Computed values

Within MACE-MPA-0 (machine-learned potential), Sc2Rh4GaAl (P4/mmm) is found to have a bulk modulus of 173 GPa.
Ag2CdCl4 (C2/m) was studied in MACE-MPA-0 (machine-learned potential), where its bulk modulus equals 16 GPa.
Within DFT (r2SCAN), Li2CdGe (Fm-3m) is found to have a bulk modulus of 43 GPa.
Within PET-OMat-S (machine-learned potential), Zr2MnIn (P4/mmm) is found to have a bulk modulus of 105 GPa.
Within PET-MAD-S 1.6 (machine-learned potential), Ag2MgGeSe2Te2 (P1) is found to have a bulk modulus of 41 GPa.
Sc4AgNi2Cd (R-3m) was studied in DFT-PBEsol, where its bulk modulus equals 100 GPa.
Sc3Ga2Al3N8 (Cmm2) was studied in PET-OMAD-S (machine-learned potential), where its bulk modulus equals 169 GPa.
Within DFT (r2SCAN), Bi3O4I (P4/mmm) is found to have a bulk modulus of 67 GPa.
TiNi5 (Cmmm) was studied in SevenNet-l3i5 (machine-learned potential), where its bulk modulus equals 184 GPa.
IrAlCoCu (P3m1) was studied in SevenNet-l3i5 (machine-learned potential), where its bulk modulus equals 189 GPa.
elemental silicon (Pm-3m) was studied in DFT (LDA), where its bulk modulus equals 102 GPa. When Si (diamond, Fd-3m) is measured, the bulk modulus is 97.83 GPa (single crystal, from stiffness constants).
Within PET-OMat-S (machine-learned potential), CCrMo (P3m1) is found to have a bulk modulus of 237 GPa.
Within DFT (r2SCAN), LaAuCu4 (F-43m) is found to have a bulk modulus of 115 GPa.
Al2TeO6 (P-31m) was studied in PET-OMat-S+D3(BJ) (machine-learned potential), where its bulk modulus equals 226 GPa.
Y3PdZn2Al3 (P-62m) was studied in SevenNet-l3i5 (machine-learned potential), where its bulk modulus equals 78 GPa.
Within DFT-PBEsol, ScRh (P4/mmm) is found to have a bulk modulus of 154 GPa.